Simulation summary

Formula & System & Theory & Remark & Result \\
\hline
Ga dangling bond with three N back-bonds plus an added Cl atom near the interface between SiO2 and the polar faces of Al0.25Ga0.75N & 0.6 Å from interface 1 on the Al0.25Ga0.75N side, metal-face Al0.25Ga0.75N(0001) in contact with SiO2 & DFT-r2SCAN & one site in one model; one charge is only metastable; a lower structure may be missing; the passivant also bonds to other atoms; the passivant doesn't stay bonded at the defect; the defect moves or rebonds away from this site; a nearby site is lower; a lower state of another sort isn't counted; the same calculation in HSE06 missed its lab check & thermodynamic charge-state transition energy (0/-1) from the valence band top of Al0.25Ga0.75N 3.56 eV; thermodynamic charge-state transition energy (0/-2) from the valence band top of Al0.25Ga0.75N 3.42 eV \\
O on N's site with added H near the interface of Al2O3 on Al0.25Ga0.75N(0001) & interface 1 (Al2O3 on Ga-polar Al0.25Ga0.75N(0001)), 3.6 Å into the Al0.25Ga0.75N & HISS & one site in one model; a metastable level in HSE06; the passivant doesn't stay bonded at the defect; the same calculation in HSE06 missed its lab check & thermodynamic charge-state transition energy (+2/+1) from the valence band top of Al0.25Ga0.75N 3.98 eV; thermodynamic charge-state transition energy (+1/0) from the valence band top of Al0.25Ga0.75N 1.47 eV \\
a Ga dangling bond (backed by three N) with Mg in place of the Ga near the interface of Si3N4 on the polar faces of Al0.25Ga0.75N & 0.6 Å into the Al0.25Ga0.75N from interface 1, the metal face, (0001), of Al0.25Ga0.75N against Si3N4 & HISS & one site in one model; the defect moves or rebonds away from this site; the same calculation in HSE06 missed its lab check & thermodynamic charge-state transition energy (0/-2) from the valence band top of Al0.25Ga0.75N 3.88 eV \\